First-principles data

Formula & Space group & Case & Method & Remark & Result \\
\hline
PdAu4In2 & Cmmm & Ag substituting for In, 1 in 8 & HSE12s & - & density of states within about 0.4 eV of the Fermi level 0.295 states/eV per atom \\
(001) Zr₂Ni₇ surface & C2/m, no. 12 & thickness t = 11.9 Å & DFT (LDA) & - & work function 5.11 eV \\
Y₂Sc₂In₃N₇ & C2/m, no. 12 & v_Y[0] defect, 42-atom host supercell & r2SCAN+rVV10 & doubtful: the moment doesn't fit the electron count, so bands are partly filled on this k-mesh & calculated widest gap near the Fermi level 1.294 eV; calculated gap between filled and empty levels 0.000 eV \\
Y₂In₃ & Fdd2, no. 43 & Cd_In defect (11-fold site), 1-in-18 replacement & N12 & doubtful: it includes the strain energy of another functional's geometry & substitution energy 0.32 eV \\